DFT results

Ga on Hf's site near the interface of amorphous HfO2 on amorphous InGaZn4O7, 6.1 Å into the amorphous HfO2 from interface 1, at a site bonded to 7 O | HISS (remark: one site in one model; a metastable level in HSE06; includes a wider rearrangement of the stack; the same calculation in HSE06 missed its lab check) | defect level (+1/0) above E_V of a-InGaZn4O7: 2.62 eV
O vacancy in the vicinity of the a-InGaZn4O7/a-Al2O3 interface, z = 3.7 Å into a-InGaZn4O7 (z = 0 at interface 1), bonding neighbors: 1 In, 3 Zn | HSE06 (remark: one site in one model; the glass itself may hold the carrier; not converged with the cell's size; a lower structure may be missing; this method missed its lab check) | defect level (+2/0) above E_V of a-InGaZn4O7: 2.04 eV | conduction band minimum of amorphous InGaZn4O7 minus the (+2/0) charge transition level: 0.43 eV | defect level (+2/0) above E_V of a-Al2O3: 1.79 eV | conduction band minimum of amorphous Al2O3 minus the (+2/0) charge transition level: 3.65 eV